Calculated properties

hexagonal Co₂AsTe₂ in #194 by PBEsol+DMFT => largest lasting magnetic moment of any d shell in the paramagnetic regime 0.086 Bohr magnetons, highest instantaneous on-site magnetic moment of the d electrons 1.358 Bohr magnetons, quasiparticle mass enhancement 1.243
tetragonal CaNi₂SiAs (100) in #107, film thickness 4.0 Å by PBEsol+DMFT => largest lasting magnetic moment of any d shell in the paramagnetic regime 0.097 Bohr magnetons, highest instantaneous on-site magnetic moment of the d electrons 0.959 Bohr magnetons, quasiparticle mass enhancement 1.200
tetragonal TiBi in #129, sheet, 1 layer thick by PBEsol+DMFT => largest lasting magnetic moment of any d shell in the paramagnetic regime 0.178 Bohr magnetons, highest instantaneous on-site magnetic moment of the d electrons 1.665 Bohr magnetons, quasiparticle mass enhancement 1.182
ScTiMn4 in F-43m, Hf substituting for Sc, 1 in 4 by PBEsol+DMFT => largest lasting magnetic moment of any d shell in the paramagnetic regime 0.818 Bohr magnetons, highest instantaneous on-site magnetic moment of the d electrons 2.210 Bohr magnetons
hexagonal PdSn in #194 by PBEsol+DMFT => largest lasting magnetic moment of any d shell in the paramagnetic regime 0.024 Bohr magnetons, highest instantaneous on-site magnetic moment of the d electrons 0.712 Bohr magnetons, quasiparticle mass enhancement 1.016
cubic perovskite BaMoO₃ in #221, K substitutional on Ba, 12.5% K doping by PBEsol+DMFT => largest lasting magnetic moment of any d shell in the paramagnetic regime 0.418 Bohr magnetons, highest instantaneous on-site magnetic moment of the d electrons 1.756 Bohr magnetons
cubic IrCoGe₂ (110) in #225, film thickness 4.2 Å by PBEsol+DMFT => largest lasting magnetic moment of any d shell in the paramagnetic regime 0.737 Bohr magnetons, highest instantaneous on-site magnetic moment of the d electrons 1.559 Bohr magnetons, quasiparticle mass enhancement 1.760
tetragonal Fe₆Pt₂PdNi in #99 by PBEsol+DMFT => largest lasting magnetic moment of any d shell in the paramagnetic regime 2.734 Bohr magnetons, highest instantaneous on-site magnetic moment of the d electrons 2.899 Bohr magnetons
tetragonal CrAu₆In in #123, Fe substitutional on Cr, 1 in every 4 substituted by PBEsol+DMFT (remark: not the ground state) => largest lasting magnetic moment of any d shell in the paramagnetic regime 4.517 Bohr magnetons, highest instantaneous on-site magnetic moment of the d electrons 4.574 Bohr magnetons
trigonal NaAgMnTe₂ in #156 by PBEsol+DMFT (remark: not the ground state) => largest lasting magnetic moment of any d shell in the paramagnetic regime 4.816 Bohr magnetons, highest instantaneous on-site magnetic moment of the d electrons 4.835 Bohr magnetons
monoclinic Ba₂RuO₂Se₂ in #12 by PBEsol+DMFT => largest lasting magnetic moment of any d shell in the paramagnetic regime 1.738 Bohr magnetons, highest instantaneous on-site magnetic moment of the d electrons 2.141 Bohr magnetons
Fe₂PtAu, (110) film, ~8 Å thick, outermost Au replaced by Li by PBEsol+DMFT => largest lasting magnetic moment of any d shell in the paramagnetic regime 2.815 Bohr magnetons, highest instantaneous on-site magnetic moment of the d electrons 2.930 Bohr magnetons
orthorhombic Ca₂MgCoS₄ in #25 by PBEsol+DMFT => largest lasting magnetic moment of any d shell in the paramagnetic regime 2.749 Bohr magnetons, highest instantaneous on-site magnetic moment of the d electrons 2.801 Bohr magnetons
orthorhombic Mn₆Fe₂Co in #71 by PBEsol+DMFT => largest lasting magnetic moment of any d shell in the paramagnetic regime 1.493 Bohr magnetons, highest instantaneous on-site magnetic moment of the d electrons 2.405 Bohr magnetons
Heusler Co2MnGa in Fm-3m, W substituting for Mn, 1 in 8 by PBEsol+DMFT => largest lasting magnetic moment of any d shell in the paramagnetic regime 3.334 Bohr magnetons, highest instantaneous on-site magnetic moment of the d electrons 3.535 Bohr magnetons
cubic TiFe₄Zn in #216 by PBEsol+DMFT => largest lasting magnetic moment of any d shell in the paramagnetic regime 1.161 Bohr magnetons, highest instantaneous on-site magnetic moment of the d electrons 2.078 Bohr magnetons
tetragonal ZrTiPt₂Pd₄ in #123 by PBEsol+DMFT => largest lasting magnetic moment of any d shell in the paramagnetic regime 0.226 Bohr magnetons, highest instantaneous on-site magnetic moment of the d electrons 1.589 Bohr magnetons, quasiparticle mass enhancement 1.198
trigonal Ba₂SrFe₂PbO₉ in #164 by PBEsol+DMFT => largest lasting magnetic moment of any d shell in the paramagnetic regime 3.793 Bohr magnetons, highest instantaneous on-site magnetic moment of the d electrons 3.949 Bohr magnetons
cubic MnFeAl₂ in #225, neutral antisite Fe on the Al sublattice, supercell of 32 atoms by PBEsol+DMFT => largest lasting magnetic moment of any d shell in the paramagnetic regime 2.426 Bohr magnetons, highest instantaneous on-site magnetic moment of the d electrons 2.819 Bohr magnetons
trigonal CoAl₅ in #156, neutral N in an interstitial position, supercell of 48 atoms by PBEsol+DMFT => largest lasting magnetic moment of any d shell in the paramagnetic regime 0.371 Bohr magnetons, highest instantaneous on-site magnetic moment of the d electrons 1.382 Bohr magnetons
hexagonal VSn (101̄0) in #191, film thickness 12.5 Å by PBEsol+DMFT => largest lasting magnetic moment of any d shell in the paramagnetic regime 0.665 Bohr magnetons, highest instantaneous on-site magnetic moment of the d electrons 2.100 Bohr magnetons, quasiparticle mass enhancement 1.581
cubic Cr₁₂IrRh₃ in #202 by PBEsol+DMFT => largest lasting magnetic moment of any d shell in the paramagnetic regime 0.514 Bohr magnetons, highest instantaneous on-site magnetic moment of the d electrons 2.092 Bohr magnetons, quasiparticle mass enhancement 1.493
InRhF6 in R-3, Ir substituting for Rh, 1 in 4 by PBEsol+DMFT => largest lasting magnetic moment of any d shell in the paramagnetic regime 0.011 Bohr magnetons, highest instantaneous on-site magnetic moment of the d electrons 0.777 Bohr magnetons
BaMnNiP2 in I-4m2 by PBEsol+DMFT => largest lasting magnetic moment of any d shell in the paramagnetic regime 0.611 Bohr magnetons, highest instantaneous on-site magnetic moment of the d electrons 2.085 Bohr magnetons